DFT (PBEsol) run on AlBi3O in Pm-3m finished: density of states within about 0.2 eV of the Fermi level = 0.616 states/eV per atom, elastic constant C11 = 108.6 GPa, elastic constant C12 = 49.65 GPa, elastic constant C44 = -5.59 GPa
HSE06 hybrid DFT run on GaIn2Ir3Fe3Ti3 in Imm2 finished: volume = 14.2 Å³ per atom
PET-OMat-S (machine-learned potential) run on Hg2Ge2Sb3As in C2 finished: volume = 31.3 Å³ per atom
optPBE-vdW run on RbCsBr2F2 in I4mm finished: elastic constant C13 = 12.02 GPa, elastic constant C33 = 50.48 GPa, elastic constant C44 = 3.34 GPa, Poisson's ratio (Hill average) = 0.342, longitudinal speed of sound in a polycrystal = 2.766 km/s, transverse speed of sound in a polycrystal = 1.357 km/s
r2SCAN meta-GGA run on chalcopyrite CuInS2 in I-42d, +1.5% biaxial strain in the (001) plane finished: strain normal to the (001) plane = -1.998 %
DFT (PBEsol) run on VRbN2 in Fd-3m finished: bulk modulus = 111 GPa
revM06 run on PbSnK4Se2Te2 in Pm finished: calculated band gap = 2.80 eV
PBEsol+DMFT run on Mo2TiWS8 in P-6m2 finished: largest lasting moment of a d shell in the paramagnet = 0.048 μB, largest instantaneous moment of a d shell = 1.731 μB, mass enhancement of the quasiparticles = 1.073
SevenNet-l3i5 (machine-learned potential) run on Au3Sc4 in R-3m finished: bulk modulus = 83 GPa
r2SCAN meta-GGA run on InAuAt4 in I-4 finished: lowest optical phonon at the zone centre (negative if imaginary) = 14.14 cm⁻¹
DD-PBE0 run on AlInCu2Se4 in I-4, under biaxial strain of -0.75% in the (001) plane finished: calculated smallest direct gap = 1.200 eV
PET-MAD-S 1.6 (machine-learned potential) run on SrAl2Po4 in I422 finished: volume = 36.3 Å³ per atom
DFT-LDA run on RhSn2 in I4/mcm finished: energy of formation = -0.45 eV per atom
r2SCAN-L run on B2 MnNi, +4.5% strain applied along the [111] axis finished: net moment = 2.27 μB per atom
BLYP run on MgCs2I4 in I4/mmm finished: energy of formation = -1.44 eV per atom
r2SCAN meta-GGA run on RhMo in P-6m2 finished: lowest optical phonon at the zone centre (negative if imaginary) = 153.8 cm⁻¹, resistivity from phonons at 300 K (in the basal plane) = 12.56 μΩ cm, resistivity from phonons at 300 K (along c) = 17.27 μΩ cm, electron-phonon coupling constant λ = 0.617, electrons' mean free path at 300 K = 4.928 nm
r2SCAN meta-GGA run on BaAg2MoS4 in I222 (remark: not the ground state) finished: volume = 24.4 Å³ per atom
r2SCAN+D3(BJ)-ATM run on pyrochlore Ti2Lu2O7 in Fd-3m finished: static permittivity = 220.3
mBEEF run on NaK2As in F-43m finished: mean electron mass = 0.17 electron masses
B3LYP run on PtSn2SSe5 in P3m1 finished: calculated band gap = 1.14 eV
HSE06 hybrid DFT run on CuTiGeSi in P4/nmm finished: energy of formation = -0.38 eV per atom
PET-OMat-S+D3(BJ) (machine-learned potential) run on ordered Hf0.5Zr0.5Cl2 in Pm finished: highest zone-centre vibration of the computed cell = 325.4 cm⁻¹, energy of mixing from ZrCl2 and HfCl2 in the R3m structure = 0.258 meV/atom
HSE06 hybrid DFT run on Al3NAs2 in I-4m2, -1.5% uniaxial strain along [110] finished: calculated smallest direct gap = 0.858 eV
r2SCAN-L run on YHf2B6 in P6/mmm finished: energy of formation = -0.86 eV per atom
DFT (PBEsol) run on Zn3S2Se in R3m, under biaxial strain of +1.5% in the (0001) plane finished: energy relative to the unstrained cell = 3.269 meV/atom, mean in-plane stress, positive in tension = 2.125 GPa
EAM (force field) run on Ni3Cu in P4/mmm finished: lowest optical phonon at the zone centre (negative if imaginary) = 146.7 cm⁻¹
optB88-vdW run on CoNb2 in I4/mcm finished: density of states within about 0.2 eV of the Fermi level = 0.937 states/eV per atom
SevenNet-l3i5 (machine-learned potential) run on CoW2Ta3 in P4/mmm finished: volume = 16.1 Å³ per atom
SCAN0 run on CoSbS in Pca21 finished: calculated band gap = 2.24 eV [lab value: CoSbS (pararammelsbergite type, Pbca): band gap 0.5 eV (thermal gap, from data above 600 K, resistivity vs temperature)]
Stillinger-Weber (force field) run on ordered ZnS0.25Se0.75 in I-42m, +2% strain applied along the [001] axis finished: energy relative to the unstrained cell = 1.860 meV/atom, uniaxial stress, positive in tension = 1.368 GPa
MS0 run on MgHgO2 in P63/mmc finished: volume = 13.4 Å³ per atom
DFT (PBEsol) run on Ga2Zr3Ta in Fmm2 finished: bulk modulus = 135 GPa